F2 Ni1 O2 (P1̄), uniaxial [010] strain of +1.2% by hybrid DFT (HSE06) => calculated bandgap 2.2 eV
In1 La1 S2 (Amm2) by DFT-PBEsol (remark: without LO-TO splitting) => maximum zone-center phonon frequency (no LO-TO splitting) 282 1/cm
Na2KAt3 (P-3m1) by DFT-PBEsol => θD^el 114.1 K
Bi2 O2 Te1 (I4/mmm), ε_biax = +1.6% in the (001) plane by DFT-PBEsol (remark: without LO-TO splitting) => maximum zone-center phonon frequency (no LO-TO splitting) 374 1/cm
ilmenite-type TiNiO₃ by DFT (r2SCAN) (remark: not the ground state) => theoretical density 5.131 g/cm3, average nearest-neighbor distance 1.901 Å, a-axis lattice constant 5.024 Å, c 13.73 Å, mean distance d_avg of the 6 nearest atoms from the Ni site 2.062 Å; vs lab value: density 5 g/cm³ (hexagonal, 298 K), a = 5.031, c = 13.788 Å (ilmenite, 298 K)
Ir1 Rh2 Si2 (C2/m) by RPA@r²SCAN => mixing enthalpy with respect to P3̄m1 Ir₃Si₂ and P3̄m1 Rh₃Si₂ 8.664 meV per atom
Pb1 S4 Si1 (I4̄) by DFT (r2SCAN) => mean atomic volume 27 Å3/atom
Nb3Mo3Al2 (R32) by DFT (r2SCAN) => heat of formation -0.3 eV per atom
Ge1 Sn1 (P6₃mc), uniaxial strain ∥ [0001]: +1%, transverse dimensions constant by HSEsol => near-Fermi-level density of states (DOS, window half-width ≈ 0.2 eV) 0.008 states/eV per atom
In4BP5 (R3m) by DFT-PBEsol => near-Fermi-level density of states (DOS, window half-width ≈ 0.2 eV) 0.035 states/eV per atom, modulus of rigidity (Hill average) 25.18 GPa, VRH-averaged elastic modulus E 67.73 GPa, c11 95.35 GPa, c12 64.38 GPa, c13 45.56 GPa
Cu1 W7 (C2/m) by DFT-PBEsol => lowest zone-centre optic mode frequency (negative when imaginary) 73.72 1/cm, total EPC strength λ 0.323, electron mean free path at 300 K 9.409 nm
Ag1 Co1 Ti1 (I4mm) by hybrid DFT (HSE06) => heat of formation 0.1 eV per atom
C4 Ca1 Hg1 N4 S4 (I4̄) by hybrid DFT (HSE06) => calculated min. direct gap 3.504 eV, mh* (harmonic average over directions) 3.163 m₀
P1 Pt3 Y1 (I4mm) by DFT (r2SCAN) => ρλ along the c-axis 20.68 10⁻¹⁶ Ω m²
H4 Na4 S1 Se2 Te1 (Cm) by PET-OMat-S+D3(BJ) (machine-learned potential) (remark: without LO-TO splitting) => maximum zone-center phonon frequency (no LO-TO splitting) 2532 1/cm
LaPtAlSi2 (I4mm) by DFT (r2SCAN) => ρλ along the c-axis 24.61 10⁻¹⁶ Ω m²